RhAs2 (rhodium diarsenide) (space group Pnnm, #58); r²SCAN; electrons per atom (filled shells, Rh 4d) 8.2; band centre from the Fermi level (filled shells, Rh 4d) -3.06 eV; electrons per atom (filled shells, As 4s) 1.7; band centre from the Fermi level (filled shells, As 4s) -11.22 eV; electrons per atom (filled shells, As 4p) 3.3; band centre from the Fermi level (filled shells, As 4p) -3.63 eV